DFT results

According to PBE+D3(BJ), a 2D sheet of Ga2TeSe (space group P3m1, no. 156) (2 layers) (remark: doubtful) has an ionization potential (IP) of 4.84 eV.
According to optB88-vdW, a (110) slab of zinc-blende cadmium(II) oxide (5.5 Å film) has an electron affinity (EA) of 5.02 eV.
At the PBEsol level, a (11-20) slab of WC-type molybdenum mononitride (space group P-6m2, no. 187) (7.1 Å film) shows an average nearest-neighbor distance of 2.100 Å, a film thickness t from the outermost nuclear positions of 5.543 Å and a shortest interatomic distance of 2.048 Å.
At the LDA level, a sheet of VSn3S8 (space group P-3m1) (1 layer) (remark: doubtful: it includes the strain energy of another functional's geometry) shows an E_f of -0.49 eV/atom.
According to PBEsol, N substituting for P (site 2 of 3) in In5AlP4As2 (space group Cm) (1 in 12) has a computed largest spacing between adjacent energy levels near the Fermi level of 0.207 eV and a computed highest occupied to lowest unoccupied eigenvalue gap of 0.207 eV.
According to MACE-MPA-0 (machine-learned potential), the neutral Mg vacancy (V_Mg) (site 3 of 3) in ZnMgO2 (space group P3m1, no. 156) (48-atom cell, from the pure elements) has a defect formation energy of 6.72 eV.
At the LDA level, a sheet of MgMnZn2Cl8 shows a largest on-site spin moment of 4.389 μ_B and a ΔE_mix vs. isostructural 2D MnZnCl4 and 2D MgZnCl4 of -0.663 meV per atom.
According to vdW-DF, an Al-on-Pb substitution (Al_Pb) in CdPbI4 (space group R-3m, no. 166) (1 in 4) has a computed highest occupied to lowest unoccupied eigenvalue gap of 0.097 eV.
At the PET-OMat-S (machine-learned potential) level, a (100) slab of AlIn2P2Sb (space group Imm2, no. 44) (10.5 Å film) shows a surface energy of 0.48 J m⁻².
At the LDA level, cesium cobalt trichloride (space group P6_3/mmc, no. 194) (remark: doubtful) shows an average DOS within approximately ±0.4 eV of the Fermi level of 0.603 states/eV per atom and a spin polarization near the Fermi level of -99.39 %.
According to LDA, SiGe3 (space group P-4m2, no. 115) has an atomic volume of 21.6 Å3/atom.
According to PBEsol+D3, a (110) slab of copper indium telluride (space group I-42d, no. 122) (6.7 Å film) has an electron affinity (EA) of 4.48 eV.